Calculated properties

MACE-MPA-0 (machine-learned potential) predicts that MgCuO2 [P4/mmm] has a mixing energy relative to MgO and CuO in the Fm-3m structure of -33.57 meV atom⁻¹. PET-MAD-S 1.6+D3(BJ) (machine-learned potential) gives Ge replacing P (GeP) in monoclinic Zn2Sn2PAs3 [C2] (1 out of 4) a ΔE_sub of 1.2 eV. DFT (PBEsol) predicts that the (311) facet of cubic Ba-Bi compound BaBi3 [Pm-3m] (slab thickness = 7.6 Å) has a WF of 3.5 eV. r2SCAN meta-GGA gives C40 NbSi2 [P6422] an a-axis lattice constant of 4.796 Å and a c of 6.579 Å. Measurements on it find a = 4.79, c = 6.58 Å (C40). HSE06 hybrid DFT predicts that S replacing Cl (SCl) in orthorhombic Ba3SiCl2 [Immm] (1 out of 10) has a calculated maximum gap around the Fermi energy of 0.201 eV and a calculated gap between the highest occupied and lowest unoccupied levels of 0.000 eV. MACE-MPA-0 (machine-learned potential) predicts that monoclinic Sr-Au-Sn-Pb compound Sr3Au2Sn3Pb [Cm] (remark: doubtful: this method may have relaxed the cell to another structure than the given one) has a ΔEf of -0.6 eV per atom. DFT (PBEsol) gives Sn replacing Si (SnSi) in Heusler-type Mn3Si (1 out of 8) (remark: doubtful) a D(E) averaged from about 0.4 eV below to about 0.4 eV above EF of 0.941 states/eV per atom, a spin polarization around the Fermi energy of 67.10 %, a net magnetic moment of the simulation cell (spin only) of 8.442 μ_B and a maximum local spin moment of 2.373 μ_B. r²SCAN+D3(BJ) predicts that Ge replacing As (GeAs) in monoclinic AsP [P21/m] (1 out of 16) has a D(E) averaged from about 0.4 eV below to about 0.4 eV above EF of 0.107 states/eV per atom. HSE06 hybrid DFT predicts that the (001) facet of monoclinic indium telluride In2Te [C2/m] (slab thickness = 6.2 Å) (remark: doubtful: it includes the strain energy of another functional's geometry) has a surface energy γ of 0.1 J m⁻². DFT (PBEsol) predicts that monoclinic SnGe3Se3Te [Cm] has an a-axis lattice constant of 7.012 Å, a unit-cell edge length b of 4.045 Å, a c of 13.77 Å, a theoretical density of 6.053 g/cm3, an avg. NN distance rNN of 2.757 Å and an average distance from Sn to its 3 nearest neighbors of 2.832 Å. N12 gives tetragonal magnesium indium aluminum selenide MgInAlSe4 [I-4] a calculated maximum gap around the Fermi energy of 1.826 eV and a calculated gap between the highest occupied and lowest unoccupied levels of 1.826 eV. r2SCAN meta-GGA predicts that S replacing N (SN) in tetragonal ZnAl2GeN4 [I-42m] (1 out of 20) has a calculated maximum gap around the Fermi energy of 2.782 eV and a calculated gap between the highest occupied and lowest unoccupied levels of 0.000 eV.